compound & space group & functional & remark & ΔE relative to the I-42m configuration [meV atom⁻¹] \\
\hline
Hf3ZrO8 & P-1 & revTPSS & doubtful: it includes the strain energy of another functional's geometry & -0.236 \\
Cu2HgSiTe4 & Aem2 & WC & doubtful: it includes the strain energy of another functional's geometry & 21.92 \\